DFT results

[Ni(NH₃)₆]³⁺ dissolved in water, doublet state, octahedral geometry by ωB97M-V/SMD//B3LYP-D4 with no outer waters -> Ni IAO atomic charge 1.44 e, average intrinsic atomic orbital (IAO) charge per ammonia ligand 0.26 e, most positive IAO partial charge among the hydrogen atoms 0.360 e, electron spin population at the nickel centre 0.82